Simulation summary

When ZnAl2Se4 [R-3m] (under biaxial strain of +3% in the (0001) plane, other dimensions fixed) is calculated with r2SCAN-L, the hole effective mass (harmonic mean over directions) is 0.839 mₑ.

We ran PBEsol+D3 on CdGeO3 [R-3c] and found that its hole effective mass (harmonic mean over directions) is 1.909 mₑ.